Calculated properties

EuYPb6 (P4/mmm) by r²SCAN → ρλ along the worst axis 13.9 ×10⁻¹⁶ Ω m²
hafnium silicide HfSi (#63) by r²SCAN → ρλ along the worst axis 24.6 ×10⁻¹⁶ Ω m²
Mg-Ni-In compound Mg3Ni8In (#160) by r²SCAN → ρλ along the worst axis 11.0 ×10⁻¹⁶ Ω m², spin polarisation of the current 20 %
La2Ni6AlSi (C2/m) by r²SCAN → ρλ along the worst axis 22.6 ×10⁻¹⁶ Ω m²